First-principles data

Within HSE06 hybrid DFT, monoclinic fergusonite lutetium niobate (+2% isotropic strain within the (001) plane) is found to have a maximum first-shell bond length around oxygen of 1.886 Å and a relative change in the (001) interplanar spacing of -1.923 %.
Within r2SCAN meta-GGA, SrTiSi2O7 (Cmcm) (-0.75% uniaxial strain along [001]) is found to have a maximum first-shell bond length around oxygen of 1.665 Å and a mean transverse normal strain of 0.176 %.
SnSiO4 (Cmmm, orthorhombic) (+2% [001] uniaxial strain) was studied in r2SCAN meta-GGA, where its maximum first-shell bond length around oxygen equals 2.279 Å and its mean transverse normal strain equals -0.586 %.
α-AuO2F6 (1 GPa) was studied in r2SCAN+D3(BJ), where its maximum first-shell bond length around oxygen equals 1.135 Å and its relative change in volume ΔV/V0 equals -4.515 %.
ThLi2Rb2O4 (C2/m, monoclinic) (+0.75% isotropic strain within the (010) plane) was studied in r2SCAN meta-GGA, where its maximum first-shell bond length around oxygen equals 2.312 Å and its relative change in the (010) interplanar spacing equals -0.216 %.
Ba2Er2O5 (C2/m) (+1.5% biaxial strain in the (010) plane) was studied in DFT (PBEsol), where its maximum first-shell bond length around oxygen equals 3.098 Å and its relative change in the (010) interplanar spacing equals -1.655 %.
Sr2Sc3InO8 (Cm) (+0.75% biaxial strain in the (100) plane) was studied in HSE06 hybrid DFT, where its maximum first-shell bond length around oxygen equals 2.307 Å and its relative change in the (100) interplanar spacing equals -0.586 %.
beta-aluminum titanate (+2.4% [010] uniaxial strain) was studied in r2SCAN meta-GGA, where its maximum first-shell bond length around oxygen equals 2.147 Å and its mean transverse normal strain equals -0.531 %.
CaSbO2Cl (P21/m, monoclinic) (+1% isotropic strain within the (001) plane) was studied in r2SCAN meta-GGA, where its maximum first-shell bond length around oxygen equals 2.197 Å and its relative change in the (001) interplanar spacing equals -0.700 %.
Within r2SCAN meta-GGA, two-layer pseudowollastonite (calcium metasilicate) (C2/c, monoclinic) (+2% isotropic strain within the (001) plane) is found to have a maximum first-shell bond length around oxygen of 1.673 Å and a relative change in the (001) interplanar spacing of -1.686 %.
AlWO4 (C2/m, monoclinic) (+2% isotropic strain within the (001) plane) was studied in HSE06 hybrid DFT, where its maximum first-shell bond length around oxygen equals 2.039 Å and its relative change in the (001) interplanar spacing equals -1.868 %.
α-PbO2-type GeO2 (Pbcn) (-0.75% biaxial strain in the (001) plane) was studied in r2SCAN meta-GGA, where its maximum first-shell bond length around oxygen equals 1.923 Å and its relative change in the (001) interplanar spacing equals 0.524 %.